DFT results

Formula  Space group  Method  Computed band gap [eV]  measured
monoclinic potassium lithium tungsten sulfide (KLiWS4)  P2_1/m  HSE06  2.42  -
cubic intermetallic RhIr7  Fm-3m  r2SCAN  0.00  -
rhombohedral copper aluminum selenide (CuAlSe2)  R3m  r2SCAN  0.00  CuAlSe2 (I-42d): band gap = 2.67 eV (direct)
monoclinic FeGeO3  C2/c  HSE06  1.93  -
Ca2HfWO6  P21/c  HSE06  1.48  -
monoclinic C11H11N3O2  Cc  r²SCAN+rVV10  3.18  -
triclinic yttrium beryllium bromide (Y6BeBr10)  P-1  r²SCAN+rVV10  0.00  -
orthorhombic intermetallic Sr2Ag4Al3  Fmmm  r2SCAN  0.00  -
trigonal sodium magnesium uranium chloride (NaMgUCl6)  P-31c  HSE06  3.27  -
monoclinic potassium lanthanum protactinium selenide (K2LaPaSe4)  P2/m  HSE06  0.00  -
cubic yttrium copper platinum oxide (YCu3Pt4O12)  Im-3  HSE06  0.00  -
hexagonal gadolinium zinc aluminum sulfide (Gd3ZnAlS7)  P6_3  HSE06  3.23  -
tetragonal AsCeOZn  P4/nmm  HSE06  1.25  -
monoclinic sodium cerium indium telluride (Na2CeInTe4)  P2/m  HSE06  0.45  -
triclinic C15H13MnNO5  P-1  HSE06  2.53  -
hexagonal BiCHf2  P6_3/mmc  r2SCAN  0.00  -